* CGe₄Si₇ [Cm], V_Si[0] center (site 1 of 7), 36-atom cell: DFT (PBEsol) density of states within about 0.4 eV of the Fermi level 0.197 states/eV per atom
* ordered Mg₀.₂Cd₀.₈Ag [P4/mmm]: DFT (PBEsol) density of states within about 0.4 eV of the Fermi level 0.251 states/eV per atom